Simulation summary

Calculations on L10 PdFe with DFT-r2SCAN (remark: without LO-TO splitting) yield a highest-frequency Γ mode without LO–TO splitting of 248 cm⁻¹.